Computed values

compound, system, functional, "O–Si distance (bond to the surface, before recoil) [Å]", mean r(O-Si) in the group before the kick [Å], "r(O–H) within the group, before the kick [Å]", mean r(F-Si) in the group before the kick [Å], Σq_Bader of the group before the kick [e], atoms-in-molecules (AIM) charge on the kicked O before the impulse [e]
"α-cristobalite SiO₂(101) with 4.9 F per square nanometre, onto which 3.7 HF per square nanometre were added", "recoil ejection of OSiF2(OH) from the surface, OSiF₂(OH) launched as a whole along the outward normal, its O having 1 bond to surface Si and lying 2.60 Å below the outermost atom, 1.63 nm² surface cell, T = 0 K", r2SCAN meta-GGA, 1.63, 1.62, 0.99, 1.58, -0.81, -1.61